First-principles data

According to r2SCAN-D4/SMD//B3LYP-D4, the NH₃-aided aqueous reaction of water with the SiGe model cluster GeH(SiH₃)₂-SiH₃ that breaks the Ge–Si bond (3 additional explicit water molecules, 1 M etchant, direct pathway without adduct formation) (remark: this method missed its lab check; the change with temperature is unreliable; ωB97M-V's barriers for Ge and SiGe are far above those from measured etch rates) has a log10(k_Eyring/s⁻¹) per bond at 80 °C with 1 mol/L etchant of -13.1.
According to ωB97M-V/C-PCM//B3LYP-D4, silicon–oxygen bond rupture by F⁻ in water for the SiF₃–OZr(OH)₃ cluster representing zirconium silicate (extra explicit waters: 3, etchant: 1 M, mechanism: associative) (remark: this method missed its lab check; the change with temperature is unreliable; the metal has fewer neighbors than in many solids, so may react far more easily than its film; the metal may hold too few waters; forms with a further bridge, which can be much lower, were left out) has a log10(k_Eyring/s⁻¹) per bond at 80 °C with 1 mol/L etchant of 6.6.
According to r2SCAN-D4/SMD//B3LYP-D4, NH₄⁺-assisted Hf–O cleavage by aqueous HF₂⁻ in the Hf(OH)₃-OHf(OH)₃ model of HfO₂ (pathway with the new ligand coordinating to the metal first, 3 additional explicit waters, preformed etchant complex at 1 mol/L) (remark: this method missed its lab check; the change with temperature is unreliable; the metal has fewer neighbors than in many solids, so may react far more easily than its film; the metal may hold too few waters; ωB97M-V's barriers on metals are below measured ones; forms with a further bridge, which can be much lower, were left out) has a lg(k/s⁻¹) per bond from Eyring theory at 80 °C and c(preassociated etchant) = 1 mol/L of 5.6.
According to LC-ωPBE-D3(BJ)/SMD//B3LYP-D4, the Si–N bond-breaking reaction of Si(OH)F₂-NHSiH₃ (a cluster representing silicon nitride) with HF and HCl in water (3 additional explicit water molecules, 1 M preassociated etchant, associative pathway) (remark: this method missed its lab check; the change with temperature is unreliable; ωB97M-V's Si-N barriers are far below those from measured etch rates) has a lg(k/s⁻¹) per bond from Eyring theory at 80 °C and c(preassociated etchant) = 1 mol/L of 4.6.
According to DLPNO-CCSD(T)/CBS//B3LYP-D4 plus ωB97M-V/SMD solvation, the aqueous cleavage of the Si-As bond of SiF3-AsH2 (a cluster model of arsenic-doped silicon) by water (associative mechanism, in pure water, 3 extra water molecules treated explicitly) (remark: this method missed its lab check; the change with temperature is unreliable) has a common logarithm of the transition-state theory (TST) rate per bond per second in pure water at 80 °C of 1.4 and a common logarithm of the transition-state theory (TST) rate per bond per second in pure water at 160 °C of 2.0.
According to ωB97M-V/C-PCM//B3LYP-D4, aqueous-phase scission of the silicon–germanium bond in SiH₂(GeH₃)-GeH₃ (a molecular model for SiGe) by the OH⁻ ion (extra explicit waters: 4, etchant: 1 M, mechanism: associative) (remark: this method missed its lab check; the change with temperature is unreliable; ωB97M-V's barriers for Ge and SiGe are far above those from measured etch rates) has a log10(k_Eyring/s⁻¹) per bond at 80 °C with 1 mol/L etchant of 4.4.
At the ωB97M-V/C-PCM//B3LYP-D4 level, the aqueous cleavage of the In-N bond of InF2(H2O)-NHIn(OH)2(H2O) (a cluster model of InN) by H3PO4 (3 further explicit waters, etchant at 1 mol/L, a path on which the metal first binds the new group) (remark: this method missed its lab check; the change with temperature is unreliable; the metal has fewer neighbors than in many solids, so may react far more easily than its film; the metal may hold too few waters; ωB97M-V's barriers on metals are below measured ones; forms with a further bridge, which can be much lower, were left out) shows a log10(k_Eyring/s⁻¹) per bond at 80 °C with 1 mol/L etchant of -1.6 and a log10(k_Eyring/s⁻¹) per bond at 160 °C with 1 mol/L etchant of 0.8.
At the LC-ωPBE-D3(BJ)/SMD//B3LYP-D4 level, Ge–Ge oxidation in Ge(GeH₃)₃–GeH₃ (Ge cluster model) by ClO⁻(aq) (one-step oxidation pathway at c_etchant = 1 M, model with 3 additional explicit H₂O) (remark: this method missed its lab check; the change with temperature is unreliable; only the oxidant's O transfer was searched, and its Cl transfer may be much faster; ωB97M-V's barriers for Ge and SiGe are far above those from measured etch rates) shows a log10(k_Eyring/s⁻¹) per bond at 80 °C with 1 mol/L etchant of -9.4.
At the ωB97M-V/C-PCM//B3LYP-D4 level, the aqueous oxidation of the Si-H bond of SiH2(GeH3)-H (a cluster model of SiGe) by peracetic acid with HF (3 further explicit waters, etchant at 1 mol/L, its parts already together, multistep oxidation) (remark: this method missed its lab check; the change with temperature is unreliable) shows a lg(k/s⁻¹) per bond from Eyring theory at 80 °C and c(preassociated etchant) = 1 mol/L of -10.2.
At the ωB97M-V/C-PCM//B3LYP-D4 level, H₃O⁺-mediated Si–O bond hydrolysis in SiH₂(GeH₃)–OH (SiGe cluster model) in aqueous solution (extra explicit waters: 3, etchant: 1 M, mechanism: associative) (remark: this method missed its lab check; the change with temperature is unreliable; probably too high, as the hydronium must stay beside the bond) shows a log10(k_Eyring/s⁻¹) per bond at 80 °C with 1 mol/L etchant of 4.6 and a log10(k_Eyring/s⁻¹) per bond at 160 °C with 1 mol/L etchant of 4.6.
According to PBE0-D3(BJ)/SMD//B3LYP-D4, the Si-O bond cleavage of cluster Si(CF₃)(OH)₂-OSiH₃ (modelling a low-k film or a silane monolayer) by aqueous F⁻ (extra explicit waters: 3, etchant: 1 M, mechanism: associative) (remark: this method missed its lab check; the change with temperature is unreliable) has a log10(k_Eyring/s⁻¹) per bond at 80 °C with 1 mol/L etchant of 2.4.
At the r2SCAN-D4/SMD//B3LYP-D4 level, the acid hydrolysis of the Si-H bond of SiH(GeH₃)₂-H (a cluster model of SiGe) with H₃O⁺ in aqueous solution (3 additional explicit water molecules, 1 M etchant, direct pathway without adduct formation) (remark: this method missed its lab check; the change with temperature is unreliable; probably too high, as the hydronium must stay beside the bond) shows a log10(k_Eyring/s⁻¹) per bond at 80 °C with 1 mol/L etchant of -7.0 and a log10(k_Eyring/s⁻¹) per bond at 160 °C with 1 mol/L etchant of -5.0.
According to ωB97M-V/C-PCM//B3LYP-D4, the aqueous cleavage of the Ge-H bond of GeH3-H by F⁻ with NH4⁺ (direct mechanism with no adduct intermediate, 3 additional explicit waters, preformed etchant complex at 1 mol/L) (remark: this method missed its lab check; the change with temperature is unreliable; ωB97M-V's barriers for Ge and SiGe are far above those from measured etch rates) has a lg(k/s⁻¹) per bond from Eyring theory at 80 °C and c(preassociated etchant) = 1 mol/L of -10.4.
At the r2SCAN-D4/SMD//B3LYP-D4 level, Si–C bond cleavage of Si(OH)₂F–CH₂SiH₃, a SiC/SiCO cluster model, by two HF in aqueous solution (3 additional explicit water molecules, 1 M preassociated etchant, associative pathway) (remark: this method missed its lab check; the change with temperature is unreliable; B3LYP-D4 and ωB97M-V disagree, so the saddle may be misplaced) shows a lg(k/s⁻¹) per bond from Eyring theory at 80 °C and c(preassociated etchant) = 1 mol/L of -7.0.
At the LC-ωPBE-D3(BJ)/SMD//B3LYP-D4 level, the splitting of the silicon–hydrogen bond of SiH(SiH₃)₂–H (a cluster mimicking silicon) by HF dissolved in water (no additional explicit H2O molecules, 1 mol/L etchant, direct route without an adduct) (remark: this method missed its lab check; the change with temperature is unreliable) shows a log10(k_Eyring/s⁻¹) per bond at 80 °C with 1 mol/L etchant of -13.4.
According to PBE0-D3(BJ)/SMD//B3LYP-D4, hydrolytic cleavage of the silicon–oxygen bond of the SiO₂ model compound Si(OSiH₃)F₂-OSiH₃ by H2O in an aqueous medium (associative mechanism, in pure water, 2 extra water molecules treated explicitly) (remark: this method missed its lab check; the change with temperature is unreliable) has a common logarithm of the transition-state theory (TST) rate per bond per second in pure water at 80 °C of 2.6 and a common logarithm of the transition-state theory (TST) rate per bond per second in pure water at 160 °C of 2.6.